bare Cu(100), F atom (bonded to 2 Cu of the surface; one of 2 alike) of reacted F2 (split into 2 × F (on Cu)), coverage 0.99 per nm² by r2SCAN ΔSCF on r2SCAN+rVV10 geometries (remark: not checked against measurements; other products may be lower) -> F 1s XPS BE shift (ref. F bonded to F in F2 gas, adsorbate-free surface WF added) -9.36 eV, initial-state contribution to the F 1s core-level shift relative to F bonded to F in gas-phase F2 (work function of the adsorbate-free surface added) -4.52 eV, screening contribution to the F 1s binding energy shift vs. F bonded to F in gaseous F2 (adsorbate-free surface work function added) -4.84 eV
diamond-cubic Ge in Fd-3m, Sn on Ge's site next to interstitial F, at the measured lattice, charge +1, atom: F with 1 Ge at 1.88 Å and 1 Sn at 2.08 Å, part of the defect by r2SCAN ΔSCF (remark: such values missed their lab check, which had only other elements; one k-point can split like atoms by about 0.3 eV) -> F 1s core-level binding energy shift relative to interstitial F in charge state -1 3.63 eV, initial-state component of the F 1s XPS chemical shift, referenced to the fluorine interstitial in the -1 charge state 3.19 eV, final-state relaxation contribution to the F 1s BE shift (reference: F interstitial at charge -1) 0.44 eV
fluorinated wurtzite ZnO(10-10) with 11.9 F per nm², F atom (in C5HF6O2; bonded to C; one of 6 alike) of reacted hexafluoroacetylacetone (enol) (split into C5HF6O2 (on Zn) and H (on O)), coverage 0.75 per nm² by PBEsol ΔSCF on r2SCAN+rVV10 geometries (remark: not checked against measurements; the surface is metastable, as it has a lower form; other products may be lower) -> core-level F 1s binding-energy shift relative to F bonded to C in gaseous Hhfac, a mean over 6 such atoms -0.65 eV
bare monoclinic HfO2(001), F atom (in F4Mo; bonded to Mo; F-Mo 1.86 Å) of reacted MoF6 (split into F4Mo (on Hf and O) and 2 × F (on Hf)), coverage 0.95 per nm² by PBEsol ΔSCF on r2SCAN+rVV10 geometries (remark: not checked against measurements; the surface is metastable, as it has a lower form; other products may be lower) -> F 1s binding energy shift relative to F bonded to Mo in gas-phase MoF6 -2.42 eV
bare Co(0001), F atom (in F4W; bonded to W, and to Co of the surface; one of 2 alike) of the adsorbed product of the step WF5* → WF4* + F* (earlier: WF6 dissociates at its bond to F), coverage 1.19 per nm² by r2SCAN ΔSCF on r2SCAN+rVV10 geometries (remark: not checked against measurements; the product may have lower forms) -> ΔBE(F 1s) vs. F bonded to W in WF6(g) (adsorbate-free surface work function Φ added) -3.75 eV, F 1s BE shift, initial-state part (adsorbate-free surface WF added, reference: F bonded to W in gas-phase WF6) -0.81 eV, F 1s BE shift due to final-state effects, referenced to F bound to W in WF6 vapor (WF of the adsorbate-free surface added to the BE) -2.94 eV